Calculated properties

With the learned potential PET-OMATPES, at its own relaxed structure and not DFT's, we obtain for Nb2ScEuN4 (space group P-3m1) a volume in a learned potential, at its own relaxed structure of 11.87 Å³ per atom, a formation energy in a learned potential, at its own relaxed structures of -1.543 eV per atom and an energy above rivals in a learned potential, at its own relaxed structures of 5 meV per atom.
Calculations on GaTl3F6 (space group C2/m) with r²SCAN+rVV10 yield a bulk modulus of 39 GPa.
With r²SCANh, we obtain for Sr2H3Cl (space group P-3m1) a theoretical band gap of 3.1 eV.
With r²SCAN, we obtain for α-copper(II) orthovanadate (space group P-1) a largest atomic moment of 0.67 μB.
With GGA-PBE, we obtain for Y2Fe3Pt (space group R-3m) a largest atomic moment of 2.31 μB, a magnetisation of 0.68 T, a size of the spin polarisation at Fermi level of 58 % and a lead of parallel spins over the best other order of 56 meV per magnetic atom.
Calculations on Th2GdSb3 (space group P63/mmc) with r²SCAN+rVV10 yield a volume of 32 Å³ per atom.
Calculations on RhAgS2 (space group R-3m) with GGA-PBE yield a formation energy of -0.4 eV per atom.
Calculations on Fe2NaF6 (space group P42nm) with r²SCAN+U yield a formation energy of -2.7 eV per atom.
With r²SCAN+rVV10, we obtain for ferric chloride (space group Pnma) a magnetic moment of 0.0 μB per atom.
Calculations on CrCs4SiP4 (space group C2/m) with r²SCAN+rVV10 yield a formation energy of -0.6 eV per atom.
Measurements on BaU2O7 (I41/amd) find a formation enthalpy of -3237.2 kJ/mol (298.15 K, solution calorimetry). With r²SCAN, we obtain for barium diuranate (space group I4/mmm) a formation energy of -3.2 eV per atom.
With r²SCAN, we obtain for monoclinic NdO2H a formation energy of -2.8 eV per atom.
With r²SCAN, we obtain for Al6NiCo (space group Pmc21) a bulk modulus of 129 GPa.
With PBEsol+DMFT at 600 K, we obtain for VBaO3 (space group P63/mmc) (double counting: following, kelvin: 600) a magnetic ions' share of the states at the poorer edge of the gap by DMFT, taken as 0 if there is no gap or a wide band sets it of 0.0 %.
Calculations on Tc2CuLaO6 (space group R32) (transition: Néel) with PBE force theorem yield a Curie-Weiss temperature by the force theorem of -623 K, a magnon bandwidth by the force theorem of 278 meV and a magnon speed by the force theorem of 98.6 km/s.
With GGA-PBE, we obtain for Fe4Sr3Li3N6 (space group P1) a largest atomic moment of 1.78 μB, a magnetisation of 0.01 T and a size of the spin polarisation at Fermi level of 10 %.